Formula  Space group  Functional  Calculated lowest direct band-gap energy E_dir [eV]
K₂TeS₃  Cc  DFT (r2SCAN)  2.862